Calculated properties

We ran r2SCAN meta-GGA on a Zn atom (bonded to 4 O; 2.51 Å from the defect) at interstitial H (charge +1; as a hydroxyl; nearest metals Zn at 2.5 Å, In at 2.6 Å, Ga at 2.6 Å, Zn at 2.6 Å and Zn at 2.8 Å) in a-InGaZnO$_4$ (low density, 4.75 g/cc) (remark: such values missed their lab check; a learned potential made the glass; includes a lasting rearrangement of the glass) and found that its ⁶⁷Zn quadrupole coupling C_Q (eQV_zz/h) is -37.9 MHz and its electric field gradient asymmetry parameter is 0.30.